1. cubic NaCaP [F-43m], wavelength: 1550: crystal optics for second-harmonic generation (r2SCAN+rVV10's bands, shifted to HSE06's gap) birefringence at 1550 nm 0.000